CuGdBaSe2S (#63), 155Gd Mössbauer resonance
functional: r²SCAN+rVV10
isomer shift against a source in SmPd3 (Gd): 0.54 mm/s
quadrupole coupling (Gd): -1.61 mm/s
field gradient Vzz (Gd): -3.66 ×10²¹ V/m²
field gradient's asymmetry (Gd): 0.63

Au2MgCa (#166)
functional: r²SCAN
plasma frequency: 6.29 eV
rms Fermi velocity: 8.88 ×10⁵ m/s
resistivity times mean free path: 11.7 ×10⁻¹⁶ Ω m²
lowest plasma frequency: 4.75 eV
highest plasma frequency: 6.93 eV
resistivity times mean free path along best axis: 9.97 ×10⁻¹⁶ Ω m²

Ni2AsTe2 (P63/mmc)
functional: r²SCAN+rVV10
states at the Fermi level: 0.58 per eV per atom

Pb8ZnB6O18 (#148)
functional: r²SCAN
electron mass (in the ab plane): 1.8 m_e
electron mass (along c): 4.0 m_e